tetragonal copper oxide (CuO) (P42/mmc, #131)
functional: PBEsol
total magnetic moment per atom: 0.00 μB per atom

V2O5 (C2/m), no spin
functional: r2SCAN+rVV10
density: 3.28 g/cm3
cohesive energy Ec: 5.91 eV/atom
experimental value: V2O5 (Pmmn): density 3.36 g/cm³ (293 K), cohesive energy 5.68 eV per atom (atomization enthalpy at 298 K, from measured heats, thermochemical cycle)

monoclinic Fe(OH)3 (Pc, #7)
functional: r2SCAN+U+rVV10
density: 3.23 g/cm3
signed distance to the hull of all other phases (positive above): 22 meV per atom
experimental value: Fe(OH)3 (monoclinic): density 3.12 g/cm³ (298 K)

trigonal sodium iron oxide (Na2Fe5O9) (P-3m1, #164)
functional: r²SCAN
V/N: 12.8 Å³ per atom